interstitial H₂ in low-density a-InGaZnO₄ (5.53 g/cm³) was studied in HSE (remark: a learned potential made the glass; not checked against measurements), where its σ(min. single-hop E_a) over void-adjacent sites (H₂ migration, q = 0) equals 0.26 eV and its scatter (one standard deviation) among sites beside voids of the lowest single-step reaction barrier from H₂ to one H on a metal atom and an OH group in charge state 0 equals 0.24 eV. an interstitial H2 molecule in amorphous Ga-Zn oxide (Ga:Zn = 5:1) was studied in HSE (remark: a learned potential made the glass; not checked against measurements), where its scatter (one standard deviation) among sites beside voids of the lowest single-step reaction barrier from H₂ to one H on a metal atom and an OH group in charge state 0 equals 0.20 eV and its σ(min. single-hop E_a) over void-adjacent sites (H₂ migration, q = 0) equals 0.47 eV. an interstitial H₂ in amorphous InGaZnO_x (In:Ga:Zn = 1:1:2) was studied in r²SCAN (remark: a learned potential made the glass; not checked against measurements), where its scatter (one standard deviation) among sites beside voids of the lowest single-step reaction barrier from H₂ to one H on a metal atom and an OH group in charge state 0 equals 0.09 eV and its σ(min. single-hop E_a) over void-adjacent sites (H₂ migration, q = 0) equals 0.45 eV. a single H₂ molecule in an interstitial position in amorphous Ga₂O₃ was studied in r²SCAN (remark: a learned potential made the glass; not checked against measurements), where its scatter (one standard deviation) among sites beside voids of the lowest single-step reaction barrier from H₂ to one H on a metal atom and an OH group in charge state 0 equals 0.34 eV and its σ(min. single-hop E_a) over void-adjacent sites (H₂ migration, q = 0) equals 0.24 eV. an interstitial H2 molecule in amorphous Ga-Zn oxide (Ga:Zn = 1:5) was studied in r²SCAN (remark: a learned potential made the glass; not checked against measurements), where its scatter (one standard deviation) among sites beside voids of the lowest single-step reaction barrier from H₂ to one H on a metal atom and an OH group in charge state 0 equals 0.21 eV and its σ(min. single-hop E_a) over void-adjacent sites (H₂ migration, q = 0) equals 0.27 eV. an interstitial H₂ in amorphous InGaZnO_x (In:Ga:Zn = 2:1:1) was studied in HSE06 (relaxed in HSE06) (remark: a learned potential made the glass; not checked against measurements), where its scatter (one standard deviation) among sites beside voids of the lowest single-step reaction barrier from H₂ to one H on a metal atom and an OH group in charge state 0 equals 0.18 eV and its σ(min. single-hop E_a) over void-adjacent sites (H₂ migration, q = 0) equals 0.32 eV. the H₂ interstitial in amorphous In-Ga oxide with a cation ratio of In:Ga = 2:1 was studied in HSE (remark: a learned potential made the glass; not checked against measurements), where its scatter (one standard deviation) among sites beside voids of the lowest single-step reaction barrier from H₂ to one H on a metal atom and an OH group in charge state 0 equals 0.25 eV and its σ(min. single-hop E_a) over void-adjacent sites (H₂ migration, q = 0) equals 0.37 eV. an interstitial H₂ in amorphous InGaZnO_x (In:Ga:Zn = 4:1:1) was studied in HSE (remark: a learned potential made the glass; not checked against measurements), where its scatter (one standard deviation) among sites beside voids of the lowest single-step reaction barrier from H₂ to one H on a metal atom and an OH group in charge state 0 equals 0.21 eV and its σ(min. single-hop E_a) over void-adjacent sites (H₂ migration, q = 0) equals 0.59 eV. an interstitial H₂ in amorphous InGaZnO_x (In:Ga:Zn = 4:2:3) was studied in HISS (remark: a learned potential made the glass; not checked against measurements), where its scatter (one standard deviation) among sites beside voids of the lowest single-step reaction barrier from H₂ to one H on a metal atom and an OH group in charge state 0 equals 0.09 eV and its σ(min. single-hop E_a) over void-adjacent sites (H₂ migration, q = 0) equals 0.72 eV. Within r²SCAN, an interstitial H₂ in amorphous InGaZnO_x (In:Ga:Zn = 1:1:4) (remark: a learned potential made the glass; not checked against measurements) is found to have a scatter (one standard deviation) among sites beside voids of the lowest single-step reaction barrier from H₂ to one H on a metal atom and an OH group in charge state 0 of 0.16 eV and a σ(min. single-hop E_a) over void-adjacent sites (H₂ migration, q = 0) of 0.23 eV. an interstitial H₂ in amorphous InGaZnO_x (In:Ga:Zn = 1:2:1) was studied in r²SCAN (remark: a learned potential made the glass; not checked against measurements), where its scatter (one standard deviation) among sites beside voids of the lowest single-step reaction barrier from H₂ to one H on a metal atom and an OH group in charge state 0 equals 0.21 eV and its σ(min. single-hop E_a) over void-adjacent sites (H₂ migration, q = 0) equals 0.44 eV. Within HSE06 (relaxed in HSE06), the H₂ interstitial in amorphous Ga-Zn oxide with a cation ratio of Ga:Zn = 2:1 (remark: a learned potential made the glass; not checked against measurements) is found to have a σ(min. single-hop E_a) over void-adjacent sites (H₂ migration, q = 0) of 0.46 eV and a scatter (one standard deviation) among sites beside voids of the lowest single-step reaction barrier from H₂ to one H on a metal atom and an OH group in charge state 0 of 0.22 eV. Within DD-PBE0, an interstitial H₂ in amorphous InGaZnO_x (In:Ga:Zn = 3:2:1) (remark: a learned potential made the glass; not checked against measurements) is found to have a scatter (one standard deviation) among sites beside voids of the lowest single-step reaction barrier from H₂ to one H on a metal atom and an OH group in charge state 0 of 0.16 eV and a σ(min. single-hop E_a) over void-adjacent sites (H₂ migration, q = 0) of 0.44 eV. an interstitial H₂ in amorphous InGaZnO_x (In:Ga:Zn = 1:4:1) was studied in HSE06 (relaxed in HSE06) (remark: a learned potential made the glass; not checked against measurements), where its σ(min. single-hop E_a) over void-adjacent sites (H₂ migration, q = 0) equals 0.53 eV and its scatter (one standard deviation) among sites beside voids of the lowest single-step reaction barrier from H₂ to one H on a metal atom and an OH group in charge state 0 equals 0.32 eV. the H₂ interstitial in amorphous In-Zn oxide with a cation ratio of In:Zn = 5:1 was studied in DD-PBE0 (remark: a learned potential made the glass; not checked against measurements), where its scatter (one standard deviation) among sites beside voids of the lowest single-step reaction barrier from H₂ to one H on a metal atom and an OH group in charge state 0 equals 0.24 eV and its σ(min. single-hop E_a) over void-adjacent sites (H₂ migration, q = 0) equals 0.48 eV. the H₂ interstitial in amorphous In-Zn oxide with a cation ratio of In:Zn = 2:1 was studied in DD-PBE0 (remark: a learned potential made the glass; not checked against measurements; only 4 of 8 sites gave a value), where its standard deviation over sites beside voids of the lowest single-hop barrier (charge 0, from one H on metal and a hydroxyl to H2) equals 0.32 eV, its scatter (one standard deviation) among sites beside voids of the lowest single-step reaction barrier from H₂ to one H on a metal atom and an OH group in charge state 0 equals 0.11 eV and its σ(min. single-hop E_a) over void-adjacent sites (H₂ migration, q = 0) equals 0.31 eV.